Calculated properties

Task: estimate the r2SCAN+U result for SrFeO3 (strontium iron oxide) in #12.
Answer: E_form -2.20 eV/atom

Q: What does r²SCAN give for Zn2TcO4 (zinc technetium oxide) in #91?
A: The E_form is -1.63 eV/atom.

Q: What does r²SCAN give for Li4Ni2CoAlO8 in #2?
A: The E_form is -1.88 eV/atom.

Q: What does r²SCAN give for BeB2O4 in #36?
A: The E_form is -2.60 eV/atom.

Task: estimate the r²SCAN result for Ca2MnFeO5 (calcium manganese iron oxide) in #26.
Answer: E_form -2.54 eV/atom

Q: What does r2SCAN+U give for NiRuCl6 (nickel ruthenium chloride) in #149?
A: The E_form is -0.83 eV/atom.

Task: estimate the r²SCAN result for Ni3PtN in Pm-3m.
Answer: E_form -0.03 eV/atom

Q: What does r²SCAN give for NaLaS2 (sodium lanthanum sulfide) in #141?
A: The E_form is -2.13 eV/atom.